Simulation summary

Crystal	Space group	Method	Result
Sc3NiZn8	R3m	DFT (r2SCAN)	interband imaginary permittivity ε″ at 3 eV 14; interband imaginary permittivity ε″ at 5 eV 11
NiFe	#12	DFT (r2SCAN)	interband imaginary permittivity ε″ at 3 eV 16; interband imaginary permittivity ε″ at 5 eV 5.6
Eu2SiN3	#64	DFT (r2SCAN)	interband imaginary permittivity ε″ at 3 eV 2.2; interband imaginary permittivity ε″ at 5 eV 4.4
Al5Sc4Y	#123	DFT (r2SCAN)	interband imaginary permittivity ε″ at 0.5 eV 13; interband imaginary permittivity ε″ at 0.75 eV 14; interband imaginary permittivity ε″ at 1 eV 20; interband imaginary permittivity ε″ at 1.25 eV 27; interband imaginary permittivity ε″ at 1.5 eV 36; interband imaginary permittivity ε″ at 2 eV 29
InCuRhTi	#216	DFT (r2SCAN)	interband imaginary permittivity ε″ at 3 eV 19; interband imaginary permittivity ε″ at 5 eV 6.8
Y2CaTe3	#71	r2SCAN+rVV10	interband imaginary permittivity ε″ at 0.5 eV 11; interband imaginary permittivity ε″ at 0.75 eV 18; interband imaginary permittivity ε″ at 1 eV 4.4; interband imaginary permittivity ε″ at 1.25 eV 2.2; interband imaginary permittivity ε″ at 1.5 eV 1.6; interband imaginary permittivity ε″ at 2 eV 1.8
Cu2YCa2	#127	DFT (r2SCAN)	interband imaginary permittivity ε″ at 0.5 eV 73; interband imaginary permittivity ε″ at 0.75 eV 48; interband imaginary permittivity ε″ at 1 eV 34; interband imaginary permittivity ε″ at 1.25 eV 30; interband imaginary permittivity ε″ at 1.5 eV 20; interband imaginary permittivity ε″ at 2 eV 14
ZnPtRh6	#12	DFT (r2SCAN)	interband imaginary permittivity ε″ at 3 eV 15; interband imaginary permittivity ε″ at 5 eV 4.6
HfZrNbAu	P4mm	DFT (r2SCAN)	interband imaginary permittivity ε″ at 0.5 eV 63; interband imaginary permittivity ε″ at 0.75 eV 53; interband imaginary permittivity ε″ at 1 eV 43; interband imaginary permittivity ε″ at 1.25 eV 29; interband imaginary permittivity ε″ at 1.5 eV 21; interband imaginary permittivity ε″ at 2 eV 18
Nb6Sr7O21	#148	DFT (r2SCAN)	interband imaginary permittivity ε″ at 3 eV 0.00; interband imaginary permittivity ε″ at 5 eV 3.9
ZnPt4La	#216	DFT (r2SCAN)	interband imaginary permittivity ε″ at 3 eV 15; interband imaginary permittivity ε″ at 5 eV 9.2
HfAgRbTeSeS	#11	r2SCAN+rVV10	interband imaginary permittivity ε″ at 0.5 eV 0.62; interband imaginary permittivity ε″ at 0.75 eV 0.29; interband imaginary permittivity ε″ at 1 eV 0.33; interband imaginary permittivity ε″ at 1.25 eV 0.40; interband imaginary permittivity ε″ at 1.5 eV 0.87; interband imaginary permittivity ε″ at 2 eV 1.8
Bi3SnPt	#12	r2SCAN+rVV10	interband imaginary permittivity ε″ at 3 eV 15; interband imaginary permittivity ε″ at 5 eV 6.7
Al4GaAu3Y2	#115	DFT (r2SCAN)	interband imaginary permittivity ε″ at 0.5 eV 69; interband imaginary permittivity ε″ at 0.75 eV 30; interband imaginary permittivity ε″ at 1 eV 24; interband imaginary permittivity ε″ at 1.25 eV 18; interband imaginary permittivity ε″ at 1.5 eV 14; interband imaginary permittivity ε″ at 2 eV 16
SnAu7Ca2	#115	DFT (r2SCAN)	interband imaginary permittivity ε″ at 3 eV 8.2; interband imaginary permittivity ε″ at 5 eV 5.5
Sc2Ga2Te	R-3m	DFT (r2SCAN)	interband imaginary permittivity ε″ at 3 eV 11; interband imaginary permittivity ε″ at 5 eV 9.9